Computed values

* RuSi3 [P1]: r²SCAN volume per atom 16 Å3/atom
* TiZnSn6 [Pbcm]: r²SCAN formation energy 0.0 eV atom⁻¹
* Sr2DyOsO6 [C2/m]: r²SCAN crystallographic density Dx 7.50 g/cc, formation energy ΔEcp relative to the most competing phases -55 meV per atom
* Na2CuSiO4 [P42/m]: r2SCAN+U crystallographic density Dx 3.39 g/cc, formation energy ΔEcp relative to the most competing phases 98 meV per atom
* vanadium(V) oxide [P21/c], (1 0 -2) slab: r²SCAN surface energy 0.3 J/m^2
* Sr3Nb2CS4 [C2/c]: r2SCAN+rVV10 volume per atom 23 Å3/atom
* RbFeSiO4 [P63]: r2SCAN+U formation energy -2.4 eV atom⁻¹
* Zr3Be3Si2B [Fdd2]: r²SCAN formation energy -0.7 eV atom⁻¹